Calculated properties

Within PBE, orthorhombic TiZrPb<sub>2</sub>O<sub>6</sub> (Amm2, No. 38) is found to have a formation energy of -2.41 eV/atom.
monoclinic PtCoFe<sub>2</sub> (P2/m, No. 10) was studied in PET-OMat-S (machine-learned potential), where its bulk modulus equals 158 GPa.